* BaIn8 (space group I4/mmm): r²SCAN interband ε2 (0.5 eV) 106, interband ε2 (0.75 eV) 82, interband ε2 (1 eV) 71, interband ε2 (1.25 eV) 66, interband ε2 (1.5 eV) 54, interband ε2 (2 eV) 27
* RhPtZn (space group Pm): r²SCAN interband ε2 (0.5 eV) 118, interband ε2 (0.75 eV) 63, interband ε2 (1 eV) 46, interband ε2 (1.25 eV) 37, interband ε2 (1.5 eV) 29, interband ε2 (2 eV) 19
* La3Mg3Ir2In (space group P-62m): r²SCAN interband ε2 (0.5 eV) 85, interband ε2 (0.75 eV) 42, interband ε2 (1 eV) 25, interband ε2 (1.25 eV) 28, interband ε2 (1.5 eV) 32, interband ε2 (2 eV) 21
* LaP (space group P63/mmc): r2SCAN+rVV10 interband ε2 (0.5 eV) 15, interband ε2 (0.75 eV) 8.5, interband ε2 (1 eV) 6.1, interband ε2 (1.25 eV) 6.1, interband ε2 (1.5 eV) 6.2, interband ε2 (2 eV) 6.2
* La2PtGa (space group P21/m): r²SCAN interband ε2 (0.5 eV) 77, interband ε2 (0.75 eV) 52, interband ε2 (1 eV) 37, interband ε2 (1.25 eV) 29, interband ε2 (1.5 eV) 23, interband ε2 (2 eV) 11
* CaLaAgSn (space group F-43m): r²SCAN interband ε2 (3 eV) 8.1, interband ε2 (5 eV) 6.4
* NaCl-type tin arsenide: r²SCAN interband ε2 (0.5 eV) 0.00, interband ε2 (0.75 eV) 0.00, interband ε2 (1 eV) 0.33, interband ε2 (1.25 eV) 4.0, interband ε2 (1.5 eV) 30, interband ε2 (2 eV) 52
* TiRuAs (space group Pnma): r²SCAN interband ε2 (3 eV) 17, interband ε2 (5 eV) 9.2
* Fe2NbSn (space group Fm-3m): r²SCAN interband ε2 (3 eV) 24, interband ε2 (5 eV) 11
* CaRuAl4 (space group Pmma): r²SCAN interband ε2 (3 eV) 16, interband ε2 (5 eV) 9.1
* LaTaGe3 (space group P63/mmc): r²SCAN interband ε2 (0.5 eV) 26, interband ε2 (0.75 eV) 28, interband ε2 (1 eV) 24, interband ε2 (1.25 eV) 14, interband ε2 (1.5 eV) 18, interband ε2 (2 eV) 25
* MgNb2Ni9 (space group P4/mmm): r²SCAN interband ε2 (0.5 eV) 16, interband ε2 (0.75 eV) 29, interband ε2 (1 eV) 48, interband ε2 (1.25 eV) 59, interband ε2 (1.5 eV) 50, interband ε2 (2 eV) 42
* NdNiIn (space group P-62m): r²SCAN interband ε2 (0.5 eV) 53, interband ε2 (0.75 eV) 35, interband ε2 (1 eV) 29, interband ε2 (1.25 eV) 23, interband ε2 (1.5 eV) 22, interband ε2 (2 eV) 25
* BaMg2Sn2 (space group I4/mmm): r²SCAN interband ε2 (0.5 eV) 10, interband ε2 (0.75 eV) 9.8, interband ε2 (1 eV) 9.9, interband ε2 (1.25 eV) 19, interband ε2 (1.5 eV) 18, interband ε2 (2 eV) 23
* Sc4Pd3Sn (space group R-3m): r²SCAN interband ε2 (0.5 eV) 46, interband ε2 (0.75 eV) 44, interband ε2 (1 eV) 27, interband ε2 (1.25 eV) 18, interband ε2 (1.5 eV) 14, interband ε2 (2 eV) 9.3
* CaAu6In (space group Amm2): r²SCAN interband ε2 (0.5 eV) 135, interband ε2 (0.75 eV) 70, interband ε2 (1 eV) 49, interband ε2 (1.25 eV) 26, interband ε2 (1.5 eV) 15, interband ε2 (2 eV) 8.4
* La4Ru2In5 (space group P2/m): r²SCAN interband ε2 (0.5 eV) 96, interband ε2 (0.75 eV) 59, interband ε2 (1 eV) 40, interband ε2 (1.25 eV) 31, interband ε2 (1.5 eV) 26, interband ε2 (2 eV) 17
* Pu2TcIn (space group P4/mmm): r²SCAN interband ε2 (3 eV) 15, interband ε2 (5 eV) 10
* AuSc4SeS2 (space group P2/m): r²SCAN interband ε2 (3 eV) 3.4, interband ε2 (5 eV) 7.5
* V3C2As (space group P63/mmc): r²SCAN interband ε2 (3 eV) 15, interband ε2 (5 eV) 13
* Zr2Ni3Si (space group R-3m): r²SCAN interband ε2 (0.5 eV) 79, interband ε2 (0.75 eV) 53, interband ε2 (1 eV) 39, interband ε2 (1.25 eV) 37, interband ε2 (1.5 eV) 34, interband ε2 (2 eV) 20
* Ca3AuGa3 (space group C2/m): r²SCAN interband ε2 (0.5 eV) 59, interband ε2 (0.75 eV) 37, interband ε2 (1 eV) 25, interband ε2 (1.25 eV) 20, interband ε2 (1.5 eV) 20, interband ε2 (2 eV) 15
* Ho3Ni6Ga2 (space group Im-3m): r²SCAN interband ε2 (0.5 eV) 94, interband ε2 (0.75 eV) 66, interband ε2 (1 eV) 35, interband ε2 (1.25 eV) 26, interband ε2 (1.5 eV) 28, interband ε2 (2 eV) 26
* Ca2Pd3AlSi4 (space group P-4m2): r²SCAN interband ε2 (3 eV) 8.8, interband ε2 (5 eV) 7.0